DFT results

When perovskite SrTiO3 with 1 Sr replaced by Mg in a supercell of 8 formula units (stress-free, space group Amm2, pseudocubic axes a ≤ b ≤ c) is calculated with PBEsol on r2SCAN+rVV10 geometries (remark: this method missed its lab check), the optical permittivity along a is 6.04, the optical permittivity along b is 5.67 and the optical permittivity along c is 5.67.
We ran HSE06 on r2SCAN geometries on an O atom (bonded to 3 In and 1 Ga; to 2 In and 1 Ga without the defect; 3.44 Å from the defect) at an O vacancy holding one H (charge -1; as H on metal; the missing O was bonded to 2 In and 1 Ga; nearest metals In at 1.8 Å, In at 2.1 Å, Ga at 2.1 Å, In at 3.7 Å and Ga at 3.7 Å) in a-InGaO (In:Ga = 1:1) (remark: such values missed their lab check; a learned potential made the glass; metals trap two of the electrons, and in HSE06 such forms are almost never as stable as charge +1) and found that its quadrupole coupling C_Q of ¹⁷O is -2.12 MHz.
When Al3V [I4/mmm] (0.2 at.% excess Al, D022 structure) is calculated with RPBE + dilute-defect thermodynamics (remark: the same calculation in r2SCAN missed its lab check on diffusion in compounds), the effective activation energy at 300 °C of diffusion by the Al vacancy, formation plus migration (in the basal plane) is 2.71 eV and the effective activation energy at 300 °C of diffusion by the Al interstitial, formation plus migration (in the basal plane) is 5.06 eV.
We ran r2SCAN on Al/NiSi(010), MnP-type substrate, one adsorbed Al atom per cell (114 Å² surface cell) (remark: not checked against measurements) and found that its fraction of reflected electrons that keep their in-plane wavevector is 0.53 and its fraction of electrons reflected into another band is 0.52.